Calculated properties

With r2SCAN meta-GGA, we obtain for an O atom (bonded to 2 In and 1 Ga; to 2 In, 1 Ga and 1 Zn without the defect; 3.21 Å from the defect) at an O vacancy holding one H (charge -1; as H on metal; the missing O was bonded to 1 In and 3 Zn; nearest metals Zn at 1.7 Å, In at 2.0 Å, Zn at 2.3 Å, Zn at 3.1 Å and Zn at 3.2 Å) in low-density a-InGaZnO$_{4}$ (ρ = 4.75 g/cm³) (remark: such values missed their lab check; a learned potential made the glass; it may ionize in a larger cell; metals trap two of the electrons, and in HSE06 such forms are almost never as stable as charge +1) a quadrupole coupling C_Q of ¹⁷O of 4.73 MHz and a field-gradient asymmetry η of 0.25.